{"compound": "TaMoAuAl5", "space_group": "Pmm2, #25", "system": "+1% equibiaxial strain in (100)", "method": "r2SCAN meta-GGA", "D(E) averaged from about 0.2 eV below to about 0.2 eV above EF [states/eV per atom]": 0.274, "E_strain [meV atom⁻¹]": 2.139, "mean in-plane normal stress in the tension-positive convention [GPa]": 2.192}